A surface Mo atom (bonded to 10 Mo, and to N of the adsorbate; 0.1 Å above the adsorbate-free surface's top heavy atom; one of 3 alike) beside the adsorbed product of the step Hf(NMe2)4 → Hf(NMe2)3* + NMe2* on bare Mo(110) slab (at a coverage of 0.89/nm²) was studied in r²SCAN ΔSCF on r²SCAN+rVV10 geometries (remark: its lab check passed, but had no case like this; the product may have lower forms), where its molybdenum 3d5/2 electron binding energy below the Fermi level after calibration against a single experimental peak equals 227.74 eV, its Mo 3d5/2 BE shift from the substrate signal equals -0.15 eV, its initial-state contribution to the substrate-referenced molybdenum 3d5/2 binding-energy shift equals -0.05 eV and its Mo 3d5/2 final-state shift vs. the substrate line equals -0.10 eV.